DFT results

crystal; space group; system; observed; functional; result
GeSi3C3Sn; R3m; (11-20) face, t_film = 5.0 Å; -; DFT-PBEsol; "mean nearest-neighbour distance 1.926 angstrom; vertical distance between the film's topmost and bottommost nuclei 4.856 angstrom; closest atom–atom distance 1.656 angstrom"
Li2CrO3; Cc; (010) face, t_film = 8.4 Å; -; DFT (LDA); electron affinity χ 4.92 eV
TiMo4; Fmmm; (010) face, t_film = 6.8 Å; -; PET-OMAD-S (machine-learned potential); surface energy 2.79 J m⁻²
WTeSe; C2/m; 2D form, layer count 1; -; rev-vdW-DF2; cleaving energy 0.35 J m⁻²
Ta2MoReS8; Cm; 2D form, layer count 1; -; PBE+D3(BJ); E_f -0.93 eV per atom
RuC2; Pmmn; neutral O in an interstitial position (O_i), Ru-rich environment, 24 atoms per supercell; -; DFT-PBEsol; energy of formation -0.63 eV
palladium (Pd); -; (001) face, t_film = 17.7 Å; Pd (Fm-3m): work function 4.96 eV (298 K, photoelectric); DFT-PBE; workfunction 5.09 eV
ScZr2C3; I4/mmm; (001) face, t_film = 13.8 Å; -; rev-vdW-DF2; workfunction 4.62 eV